Calculated properties

We ran DFT (r2SCAN) on trigonal Cs3RbCu2F9 [No. 164] and found that its avg. Bader vol. (Cs) is 31.5 Å^3, its avg. Bader vol. (Rb) is 22.1 Å^3, its avg. Bader vol. (Cu) is 8.3 Å^3 and its avg. Bader vol. (F) is 14.0 Å^3.
We ran r2SCAN+rVV10 on monoclinic C14H17N3O2 [No. 5] and found that its avg. Bader vol. (C) is 9.0 Å^3, its avg. Bader vol. (H) is 6.4 Å^3, its avg. Bader vol. (O) is 16.4 Å^3 and its avg. Bader vol. (N) is 14.2 Å^3.
We ran DFT (r2SCAN) on Mg3Ir4Al7 [C2/m] and found that its avg. Bader vol. (Mg) is 6.0 Å^3, its avg. Bader vol. (Ir) is 38.8 Å^3 and its avg. Bader vol. (Al) is 8.3 Å^3.
When Zn2GaCr3Se8 [R-3m] is calculated with DFT (r2SCAN), the avg. Bader vol. (Zn) is 15.1 Å^3, the avg. Bader vol. (Ga) is 11.7 Å^3, the avg. Bader vol. (Cr) is 10.7 Å^3 and the avg. Bader vol. (Se) is 27.7 Å^3.
When CaCl2·6H2O [P321] is calculated with r2SCAN+rVV10, the avg. Bader vol. (Ca) is 11.6 Å^3, the avg. Bader vol. (O) is 16.9 Å^3, the avg. Bader vol. (H) is 2.1 Å^3 and the avg. Bader vol. (Cl) is 31.4 Å^3.
We ran r2SCAN+rVV10 on Ba2CuAgSb2 [P-6m2] and found that its avg. Bader vol. (Ba) is 28.0 Å^3, its avg. Bader vol. (Cu) is 21.6 Å^3, its avg. Bader vol. (Ag) is 25.7 Å^3 and its avg. Bader vol. (Sb) is 38.5 Å^3.
We ran DFT (r2SCAN) on cubic YScZn2 [No. 225] and found that its avg. Bader vol. (Y) is 16.6 Å^3, its avg. Bader vol. (Sc) is 13.2 Å^3 and its avg. Bader vol. (Zn) is 26.2 Å^3.
We ran r2SCAN+rVV10 on cubic Fr2NaPuAt6 [No. 225] and found that its avg. Bader vol. (Fr) is 50.9 Å^3, its avg. Bader vol. (Na) is 9.6 Å^3, its avg. Bader vol. (Pu) is 23.1 Å^3 and its avg. Bader vol. (At) is 60.0 Å^3.
When CuTiF6 [C2/c] is calculated with r2SCAN+U, the avg. Bader vol. (Cu) is 8.8 Å^3, the avg. Bader vol. (Ti) is 6.5 Å^3 and the avg. Bader vol. (F) is 13.6 Å^3.
We ran r2SCAN+rVV10 on monoclinic K3Sc2NpTe6 [No. 12] and found that its avg. Bader vol. (K) is 22.2 Å^3, its avg. Bader vol. (Sc) is 12.2 Å^3, its avg. Bader vol. (Np) is 23.6 Å^3 and its avg. Bader vol. (Te) is 48.1 Å^3.
When orthorhombic SrMg5Al2 [No. 71] is calculated with DFT (r2SCAN), the avg. Bader vol. (Sr) is 23.0 Å^3, the avg. Bader vol. (Mg) is 13.0 Å^3 and the avg. Bader vol. (Al) is 56.7 Å^3.
When orthorhombic GdPoAt [No. 59] is calculated with r2SCAN+rVV10, the avg. Bader vol. (Gd) is 19.4 Å^3, the avg. Bader vol. (Po) is 49.6 Å^3 and the avg. Bader vol. (At) is 54.4 Å^3.
When trigonal Bi2InO6 [No. 150] is calculated with DFT (r2SCAN), the avg. Bader vol. (Bi) is 14.2 Å^3, the avg. Bader vol. (In) is 11.5 Å^3 and the avg. Bader vol. (O) is 14.0 Å^3.
We ran DFT (r2SCAN) on cubic HfNiIrAl [No. 216] and found that its avg. Bader vol. (Hf) is 12.0 Å^3, its avg. Bader vol. (Ni) is 14.4 Å^3, its avg. Bader vol. (Ir) is 26.2 Å^3 and its avg. Bader vol. (Al) is 6.7 Å^3.
When tetragonal Ni5SbSe2 [No. 139] is calculated with r2SCAN+rVV10, the avg. Bader vol. (Ni) is 11.5 Å^3, the avg. Bader vol. (Sb) is 16.0 Å^3 and the avg. Bader vol. (Se) is 24.1 Å^3.
When orthorhombic ScNiRhIr [No. 47] is calculated with DFT (r2SCAN), the avg. Bader vol. (Sc) is 8.9 Å^3, the avg. Bader vol. (Ni) is 12.1 Å^3, the avg. Bader vol. (Rh) is 16.5 Å^3 and the avg. Bader vol. (Ir) is 18.9 Å^3.
We ran DFT (r2SCAN) on ScPaTi2O8 [I-4] and found that its avg. Bader vol. (Sc) is 8.4 Å^3, its avg. Bader vol. (Pa) is 14.3 Å^3, its avg. Bader vol. (Ti) is 7.4 Å^3 and its avg. Bader vol. (O) is 12.2 Å^3.
We ran r2SCAN+rVV10 on monoclinic K2H2Po [No. 15] and found that its avg. Bader vol. (K) is 25.0 Å^3, its avg. Bader vol. (H) is 10.9 Å^3 and its avg. Bader vol. (Po) is 70.8 Å^3.
We ran DFT (r2SCAN) on monoclinic AgZn3(CO3)4 [No. 5] and found that its avg. Bader vol. (Ag) is 15.8 Å^3, its avg. Bader vol. (Zn) is 8.8 Å^3, its avg. Bader vol. (C) is 2.9 Å^3 and its avg. Bader vol. (O) is 12.5 Å^3.
When tetragonal SrRhPdGa2 [No. 129] is calculated with DFT (r2SCAN), the avg. Bader vol. (Sr) is 18.0 Å^3, the avg. Bader vol. (Rh) is 24.2 Å^3, the avg. Bader vol. (Pd) is 21.7 Å^3 and the avg. Bader vol. (Ga) is 16.6 Å^3.
When hexagonal LaRhBi [No. 189] is calculated with DFT (r2SCAN), the avg. Bader vol. (La) is 22.0 Å^3, the avg. Bader vol. (Rh) is 23.5 Å^3 and the avg. Bader vol. (Bi) is 27.7 Å^3.
When monoclinic Mg6PdGa3 [No. 11] is calculated with DFT (r2SCAN), the avg. Bader vol. (Mg) is 7.2 Å^3, the avg. Bader vol. (Pd) is 37.2 Å^3 and the avg. Bader vol. (Ga) is 34.8 Å^3.
When C40H24S2 [P-1] is calculated with r2SCAN+rVV10, the avg. Bader vol. (C) is 10.9 Å^3, the avg. Bader vol. (H) is 6.7 Å^3 and the avg. Bader vol. (S) is 23.5 Å^3.
When tetragonal Y2VZnN [No. 123] is calculated with DFT (r2SCAN), the avg. Bader vol. (Y) is 16.2 Å^3, the avg. Bader vol. (V) is 18.2 Å^3, the avg. Bader vol. (Zn) is 28.9 Å^3 and the avg. Bader vol. (N) is 13.8 Å^3.